With DFT (r2SCAN), we obtain for K2FeF5 (space group No. 123) a formation energy of -2.88 eV per atom.

With MS-B86bl, we obtain for SrPd2Si2 (space group No. 129) a formation energy of -0.69 eV per atom.

Calculations on niobium diarsenide (space group No. 12) (started as C2/m) with MS2 (remark: doubtful: it includes the strain energy of another functional's geometry) yield a formation energy of -0.62 eV per atom.

With MACE-MPA-0 (machine-learned potential), we obtain for HfTiCo2Ge4 (space group P4mm) a formation energy of -0.43 eV per atom.

With DFT-LDA, we obtain for MgTiF6 (space group R-3) (remark: doubtful: it includes the strain energy of another functional's geometry) a formation energy of -3.69 eV per atom.

Calculations on LiSc2CSn (space group No. 123) with RPA@r²SCAN yield a formation energy of -0.54 eV per atom.

With MACE-MPA-0+D3(BJ) (machine-learned potential), we obtain for Rb2SI4 (space group I4/mmm) a formation energy of -1.09 eV per atom.

With SevenNet-0 (machine-learned potential), we obtain for Fe2PdPt6 (space group No. 12) a formation energy of -0.10 eV per atom.

With hybrid DFT (HSE06), we obtain for PdAu2F5 (space group No. 12) (remark: doubtful: it includes the strain energy of another functional's geometry) a formation energy of -0.89 eV per atom.

With DFT (PBEsol), we obtain for CaFe4Sb12 skutterudite a formation energy of -0.22 eV per atom.

With DFT (r2SCAN), we obtain for U2Fe3Ge (space group No. 194) (remark: doubtful: it includes the strain energy of another functional's geometry) a formation energy of 0.01 eV per atom.

With PBE+U, we obtain for NaCo3O2F6 (space group No. 14) a formation energy of -2.09 eV per atom.

Experimentally, HgO (Pnma) has a formation enthalpy of -21.5 kcal/mol (calorimetry). With RPA@r²SCAN, we obtain for mercury monoxide (space group No. 139) (remark: doubtful: it includes the strain energy of another functional's geometry) a formation energy of -0.27 eV per atom.

With r²SCAN+D3(BJ), we obtain for C2H10N2OTe3W (space group P21/c) a formation energy of -0.32 eV per atom.

Calculations on SrRh2Se6 (space group No. 162) with DFT (r2SCAN) yield a formation energy of -0.63 eV per atom.

Calculations on Ca2UCdO6 (space group No. 225) with MACE-MPA-0 (machine-learned potential) yield a formation energy of -2.63 eV per atom.

With DFT (r2SCAN), we obtain for Ta4VMn5 (space group P4/mmm) a formation energy of -0.12 eV per atom.

Calculations on Rb2Sn2SbBi (space group No. 156) with DFT (PBEsol) yield a formation energy of -0.30 eV per atom.

With MACE-MPA-0 (machine-learned potential), we obtain for Ni7Cu3 (space group C2/m) a formation energy of 0.04 eV per atom.

Calculations on Sr2SnS3 (space group C2/c) with DFT (PBEsol) yield a formation energy of -1.60 eV per atom.

With DFT-LDA, we obtain for Ta2NbGe2 (space group No. 127) (remark: doubtful: it includes the strain energy of another functional's geometry) a formation energy of -0.37 eV per atom.

With DFT (PBEsol), we obtain for AuCuNiSn (space group No. 40) a formation energy of -0.09 eV per atom.

Calculations on NbNi4Pd2Zn (space group No. 115) with DFT (r2SCAN) yield a formation energy of -0.27 eV per atom.

Calculations on NbSbO5 (space group No. 129) with DFT (r2SCAN) yield a formation energy of -2.08 eV per atom.

With BLYP+D3, we obtain for Mg4CdHgSe6 (space group No. 1) (remark: doubtful: it includes the strain energy of another functional's geometry) a formation energy of -1.22 eV per atom.

With rev-vdW-DF2, we obtain for ordered Mg0.5Hg0.5Te (space group No. 31) (remark: doubtful: it includes the strain energy of another functional's geometry) a formation energy of -0.47 eV per atom.

With MACE-MPA-0 (machine-learned potential), we obtain for In2B6N5P3 (space group No. 156) a formation energy of -0.05 eV per atom.

Calculations on CaRhF6 (space group R-3m) with SevenNet-0 (machine-learned potential) yield a formation energy of -2.30 eV per atom.

With DFT (r2SCAN), we obtain for Ni4Sn3Bi (space group No. 8) a formation energy of -0.16 eV per atom.

With PET-OMAD-S (machine-learned potential), we obtain for Sc4Al3N7 (space group No. 160) a formation energy of -1.73 eV per atom.

Calculations on Ta3PdAu2 (space group No. 123) with MACE-MPA-0 (machine-learned potential) yield a formation energy of -0.11 eV per atom.

Calculations on Ta3V3In2 (space group No. 107) with hybrid DFT (HSE06) yield a formation energy of 0.02 eV per atom.